DFT results

| Formula | Method | Remark | Result |
|---|---|---|---|
| hexagonal Ti5Si3(10-10) with a cubic Cr3Si(110) overlayer | r²SCAN+rVV10 | - | interfacial work of separation 5.24 J/m^2; shortest nearest-neighbour distance across the interface 2.29 Å; contact potential difference V_CPD 0.51 eV |
| tetragonal Ga2AsP(100) [zincblende (110)] with a monoclinic BaTi2O5(10-1) overlayer | r²SCAN+rVV10 | - | interfacial work of separation 1.09 J/m^2; shortest nearest-neighbour distance across the interface 1.94 Å; dipole-induced potential shift at the interface -0.59 eV |
| interface between crystalline Ir3Ta and Al2O3 | r2SCAN | a learned potential made the glass; this method failed its lab check | EWF 4.812 eV |
| Fe(110) bonded to Hf-terminated SrHfO3(010) | r²SCAN+rVV10 | this method failed a lab check: a work of adhesion's change between two substrates | interfacial work of separation 1.63 J/m^2; interfacial work of adhesion (bounded above by 2γ of the metal) 1.63 J/m^2; contact angle θ 115 deg |
| GaSe/GeI2 vdW heterojunction | HSE06 with r²SCAN's spin-orbit shift | - | calculated band gap of the bottom layer 2.665 eV; calculated band gap of the top layer 2.983 eV |
| tetragonal BaAu2O4(100) with a cubic CoSi(111) overlayer | r²SCAN+rVV10 | - | shortest nearest-neighbour distance across the interface 1.62 Å; dipole-induced potential shift at the interface -0.80 eV |
| P-6m2 TaN(11-20) on R-3c Ni3C(01-12) | r²SCAN+rVV10 | - | interfacial work of separation 4.14 J/m^2; shortest nearest-neighbour distance across the interface 1.84 Å; contact potential difference V_CPD 0.06 eV |
| interface between C49-TiSi2 and Si(111), with P segregation | r²SCAN with HSE06 band edges | this method failed its lab check | n-type SBH 0.47 eV; p-type SBH 0.65 eV |
| Rh(001) on Sr-ended SrHfO3(010) (orthorhombic perovskite structure) | r²SCAN+rVV10 with HSE06 band edges | - | n-type SBH 2.64 eV |
| hexagonal InN(10-10) with a monoclinic ZnV2O6(10-1) overlayer | r²SCAN+rVV10 | - | interfacial work of separation 1.12 J/m^2; shortest nearest-neighbour distance across the interface 1.97 Å; dipole-induced potential shift at the interface 1.03 eV |
| RuAl(110) bonded to ZrSi(210) | r²SCAN+rVV10 | this method failed its lab check | interfacial work of separation 3.62 J/m^2; interfacial work of adhesion (bounded above by 2γ of the metal) 3.62 J/m^2; contact angle θ 70 deg |
| tetragonal CuInTe2(001) on a cubic GaSb(100) substrate, fit 2 | r²SCAN+rVV10 | not checked against measurements | hole barrier from the film into the substrate 0.12 eV; electron barrier from the substrate into the film 0.11 eV |
| orthorhombic Sc2Te3(001) on a cubic IrP3(110) substrate | r²SCAN+rVV10 with HSE06 band edges | - | hole barrier from the film into the substrate -0.11 eV; electron barrier from the substrate into the film -0.47 eV |
| Zr(0001) bonded to Mo5Si3(101) | r²SCAN+rVV10 | this method failed its lab check | interfacial work of separation 4.38 J/m^2; interfacial work of adhesion (bounded above by 2γ of the metal) 3.90 J/m^2; contact angle θ 0 deg |
| interface between PtSi and In2AsP(001) | r²SCAN with HSE06 band edges | this method failed a lab check: a barrier's change between two contacts on one III–V crystal; this method failed a lab check: a barrier's change between two nitrides or other such compounds on Si or Ge | n-type SBH 0.06 eV; p-type SBH 0.69 eV |
| interface between largely disordered AlPd and ZrO2, with 7 O/nm² at the interface | r2SCAN | a learned potential made the glass | metal work function after separation from the dielectric 5.193 eV |